Simulation summary

crystal & space group & case & functional & result \\
\hline
Ca$_{2}$MgRh$_{4}$As$_{3}$ & P$\bar{4}$m2, no. 115 & Bi-for-As substitution (4-fold site), 1 in every 12 substituted & DFT-r2SCAN & substitution energy 0.23 eV \\
Fe$_{2}$NiGa & I4/mmm, no. 139 & (100) surface plane, t$_{film}$ = 6.9 Å & DFT-PBEsol & net moment 1.29 μB/atom \\